First-principles data

[SG4] Pd2Te3 (R-3m) (remark: doubtful: it includes the strain energy of another functional's geometry): energy of formation = -0.35 eV per atom
[PET-MAD-S 1.6 (machine-learned potential)] HfZr4N5 (I4/mmm), +1.2% biaxial strain in the (001) plane: energy relative to the unstrained cell = 5.519 meV/atom, mean in-plane stress, positive in tension = 5.929 GPa
[r2SCAN+D3(BJ)] InGaAl2O6 (Cm): hole mass (harmonic mean over directions) = 1.102 m_e
[HSE06] Ru3Ga2B2 (Cmmm), +3.6% uniaxial strain along [001], other dimensions held: density of states within about 0.2 eV of the Fermi level = 0.325 states/eV per atom, energy relative to the unstrained cell = 19.04 meV/atom, uniaxial stress, positive in tension = 14.44 GPa
[HSE06+D3] chlorine (Cl) (Pbca), at 8 GPa: longest distance from Cl to its first shell of neighbours = 1.960 Å, change in volume = -37.46 %
[rev-vdW-DF2] Cu4HfZrSe6 (Pm), -0.8% uniaxial strain along [010]: energy relative to the unstrained cell = 0.488 meV/atom, uniaxial stress, positive in tension = -0.850 GPa
[PET-OMat-S (machine-learned potential)] CsKCu2C4 (P4/mmm), +1% biaxial strain in the (001) plane: energy relative to the unstrained cell = 0.667 meV/atom, mean in-plane stress, positive in tension = 0.408 GPa
[MEAM (force field)] Ni2MnFe (P4/mmm): volume = 11.6 Å³ per atom